Compound; Case; Method; Cl–Si bond length to the surface before the recoil [Å]; QTAIM charge of the kicked Cl atom prior to the kick [e]; Mean Bader charge on the bonded Si neighbors before the kick [e]
α-quartz SiO2(0001), initially bare and closed by siloxane bridges, with 0.7 HCl per nm² added; recoil ejection of Cl from the surface, Cl recoil perpendicular to and away from the surface, outermost site, 1 Cl–Si surface bond, cell area 1.44 nm², 0 K; DFT (r2SCAN); 2.01; -0.74; 3.17